First-principles data

[MACE-MPA-0 (machine-learned potential)] TiNi4In3 (I4/mmm, no. 139): lowest zone-center optical phonon frequency (negative if imaginary) = 13.64 cm-1
[DFT (r2SCAN)] TaMn2Ga (P4/mmm) (remark: doubtful: the run may have ended in a false, metastable or unconverged electronic or spin state): total magnetic moment per atom = 0.82 μB/atom